DFT results

pristine (111) facet of Cu, ordered monolayer of the carboxylic acid C13H10O2 (R-COOH → RCOO* + ½ H2, R = biphenyl-4-yl), 2-molecule cell, 5.21 molecules/nm²
functional: optB88-vdW on rev-vdW-DF2 geometries
remark: not checked against measurements
energy of reaction per attached molecule starting from the unfunctionalised substrate and the gas (negative if downhill): -1.52 eV